Computed values

According to r2SCAN+rVV10, triclinic PbMo2O5(SeO3)2 (P-1) has a gap slope with pressure of -102 meV/GPa, a calculated gap slope with log volume of 3.47 eV, a calculated least direct gap slope with log volume of 2.86 eV and a hydrostatic bulk modulus of 33.9 GPa. At the r2SCAN+rVV10 level, C14H26N2O12Zn (P-1) shows a gap slope with pressure of -110 meV/GPa, a calculated gap slope with log volume of 1.86 eV, a calculated least direct gap slope with log volume of 2.07 eV and a hydrostatic bulk modulus of 16.9 GPa.